Calculated properties

## gaseous NiClBr⁺, quartet, cation of: bromochloronickel
PBE0-D3(BJ)//ωB97X-D3(BJ) results
remark: the doublet is spin-contaminated, so the true gap may differ much; a ground state's spin is unsure
electronic energy of the S = 1/2 state relative to the S = 3/2 state: 0.11 eV

## gaseous MoCpBr⁺, quartet, cation of: bromo(cyclopentadienyl)molybdenum
r²SCAN-D4//ωB97X-D3(BJ) results
remark: the doublet is spin-contaminated, so the true gap may differ much
electronic energy of the S = 1/2 state relative to the S = 3/2 state: 0.55 eV

## gaseous RhCl3⁻, quartet, anion of: rhodium trichloride
ωB97M-V//ωB97X-D3(BJ) results
remark: a ground state's spin is unsure
electronic energy of the S = 1/2 state relative to the S = 3/2 state: 0.05 eV

## gaseous IrBr3⁺, quartet, cation of: iridium tribromide
r²SCAN-D4//ωB97X-D3(BJ) results
remark: a ground state's spin is unsure
electronic energy of the S = 1/2 state relative to the S = 3/2 state: 0.06 eV

## gaseous MoEtCl3⁻, quartet, anion of: trichloro(ethyl)molybdenum
B2GP-PLYP-D3(BJ)//ωB97X-D3(BJ) results
remark: the doublet is spin-contaminated, so the true gap may differ much
electronic energy of the S = 1/2 state relative to the S = 3/2 state: 0.57 eV

## gaseous TaF⁺, quartet, cation of: tantalum monofluoride
r²SCAN-D4//ωB97X-D3(BJ) results
remark: the doublet is spin-contaminated, so the true gap may differ much
electronic energy of the S = 1/2 state relative to the S = 3/2 state: 0.31 eV

## gaseous Ta(NEt2)⁺, quartet, rearranged, cation of: (diethylamido)tantalum
B2GP-PLYP-D3(BJ)//ωB97X-D3(BJ) results
remark: the doublet is spin-contaminated, so the true gap may differ much; a ground state's spin is unsure
electronic energy of the S = 1/2 state relative to the S = 3/2 state: 0.15 eV

## gaseous Ru(allyl)Br⁺, quartet, cation of: (allyl)bromoruthenium
ωB97M-V//ωB97X-D3(BJ) results
remark: a ground state's spin is unsure
electronic energy of the S = 1/2 state relative to the S = 3/2 state: 0.03 eV